Simulation summary

Task: estimate the r2SCAN shifted to the HSE06 gap result for RaAlH<sub>5</sub> (space group No. 33).
Answer: refractive index n<sub>a</sub> at 589 nm 2.07, n (E ∥ b, λ = 589 nm) 2.07 and refractive index n<sub>c</sub> at 589 nm 2.08

Task: estimate the r2SCAN shifted to the HSE06 gap result for Cs<sub>3</sub>Re<sub>2</sub>OF<sub>10</sub> (space group No. 139).
Answer: refractive index for 589 nm light polarised normal to the c axis 1.54 and refractive index n<sub>c</sub> at 589 nm 2.23

Task: estimate the r2SCAN+rVV10 shifted to the HSE06 gap result for C<sub>6</sub>H<sub>12</sub>Ga<sub>4</sub>O<sub>18</sub>P<sub>6</sub> (space group No. 2).
Answer: refractive index at 589 nm for light polarized at 31° to a 1.63, index of refraction at 25° to the b-axis for a wavelength of 589 nm 1.64 and refractive index n for 589 nm light polarised at 39° to the c axis 1.65

Task: estimate the r2SCAN+U+rVV10 shifted to the HSE06 gap result for LiTlMoBr6 (space group P-3).
Answer: refractive index for 589 nm light polarised normal to the c axis 2.41 and refractive index n<sub>c</sub> at 589 nm 2.06

Task: estimate the r2SCAN+U shifted to the HSE06 gap result for ZnMn<sub>11</sub>O<sub>16</sub> (space group No. 21).
Answer: refractive index n<sub>a</sub> at 589 nm 2.38, n (E ∥ b, λ = 589 nm) 2.03 and refractive index n<sub>c</sub> at 589 nm 2.34

Q: What does r2SCAN+rVV10 shifted to the HSE06 gap give for orthorhombic Bi<sub>2</sub>Se<sub>3</sub> (space group No. 62)?
A: The refractive index n<sub>a</sub> at 589 nm is 4.67, the n (E ∥ b, λ = 589 nm) is 5.73 and the refractive index n<sub>c</sub> at 589 nm is 5.21.

Task: estimate the r2SCAN+rVV10 shifted to the HSE06 gap result for Rb3Bi2Br3Cl6 (space group P321).
Answer: refractive index for 589 nm light polarised normal to the c axis 2.00 and refractive index n<sub>c</sub> at 589 nm 2.03

Task: estimate the r2SCAN shifted to the HSE06 gap result for InGaF<sub>4</sub> (space group No. 63).
Answer: refractive index n<sub>a</sub> at 589 nm 1.92, n (E ∥ b, λ = 589 nm) 1.75 and refractive index n<sub>c</sub> at 589 nm 1.78